Calculated properties

rhombohedral Sr2 Zn7 (space group R-3m, no. 166) by DFT-r2SCAN → bulk modulus 55 GPa